compound & case & method & remark & core-level Si 2p3/2 binding-energy shift (relative to Si bonded to H and 3 N in gaseous SiH(NMe2)3) [eV] \\
\hline
α-cristobalite SiO2 (101) with silanol number αOH = 4.9 nm⁻² (single silanols) & Si atom (in C2H7NSi; bonded to H and N, and to O of the surface) of the adsorbed product of the step O-SiH(NMe2)2* + H → O-SiH(NMe2)* + HNMe2 (earlier: SiH(NMe2)3 binds at O-H and loses NMe2 as HNMe2), coverage 0.61 per nm² & HSE06 ΔSCF on r²SCAN+rVV10 geometries & not checked against measurements; the product may have lower forms & 1.57 \\